Calculated properties

[vdW-DF2] monoclinic Au2 Ni4 Sn7 (001) (C2/m, no. 12), d_slab = 8.2 Å: E_vac − E_F = 4.55 eV
[rMS-RPBEl] tetragonal C1 Hf2 N2 Nb1 (110) (I4mm, no. 107), d_slab = 9.0 Å: E_vac − E_F = 2.46 eV
[r2SCAN] Ca1 Ir2 Sc1 Ta1, (100) thin film, about 9 Å thick, with copper in place of the outermost iridium (remark: doubtful): E_vac − E_F = 3.19 eV
[HSEsol] orthorhombic Ir3 Ni1 (110) (Pmmm, no. 47), d_slab = 8.7 Å: E_vac − E_F = 5.56 eV
[HSE12s] Zr2PdAl (P4/mmm), (110) surface, 10.6 Å film: E_vac − E_F = 3.84 eV
[PBEsol] Hf2 Se2 Te4 Ti1, As incorporated on the Te sublattice (next to 3 Hf) in a sheet, site fraction 1/12: E_vac − E_F = 5.08 eV
[LDA] MnFe2Ni (P3m1), (11-20) surface, 6.1 Å film (remark: doubtful: the cells may differ in a second way, such as a distortion that only some of them made, so their differences needn't come from the stated change): E_vac − E_F = 4.00 eV
[PBEsol] Hf2V2C3 (C2/m), (001) surface, 10.0 Å film: E_vac − E_F = 3.87 eV
[HSE06] tetragonal La1 O1 Sn1 (100) (P4/nmm, no. 129), d_slab = 6.1 Å: E_vac − E_F = 2.66 eV
[HSE06] VHf2TaC4 (R-3m), (11-20) surface, 4.7 Å film: E_vac − E_F = 3.94 eV
[HISS] Co, (0001) thin film, about 10 Å thick, with iridium in place of the outermost cobalt: E_vac − E_F = 5.58 eV
[r2SCAN] rhombohedral Cr1 Ta12 (10-11) (R-3m, no. 166), d_slab = 13.8 Å: E_vac − E_F = 4.14 eV